Computed values

At the DD-PBE0 level, Mg4ZnO5 (R-3m, No. 166) (6 GPa) shows a calculated bandgap energy of 6.76 eV. According to HISS, stannite copper cadmium tin sulphide (I-42m, No. 121) has a calculated bandgap energy of 1.81 eV. Measurements on it find a band gap of 1.37 eV. At the HSE06 hybrid DFT level, rock salt gallium mononitride (Fm-3m, No. 225) ([001] axis strained by +2%, remaining dimensions unchanged) shows a calculated bandgap energy of 1.64 eV. In experiments on unstrained GaN (P63mc), the band gap is 3.4 eV (bulk). At the HISS level, AlP2 (P6/mmm) shows a calculated bandgap energy of 0.00 eV. At the HISS+SOC level, LuTaN2O (Pmc2_1, No. 26) shows a calculated bandgap energy of 3.05 eV. At the optB88-vdW level, Ag2Ga2Se3Te (C2, No. 5) shows a calculated bandgap energy of 0.25 eV. At the rVV10 level, Zr3S5Se (Cm, No. 8) shows a calculated bandgap energy of 0.69 eV. According to HSE06 hybrid DFT, Zr4Ag3In (P4/mmm) has a calculated bandgap energy of 0.00 eV.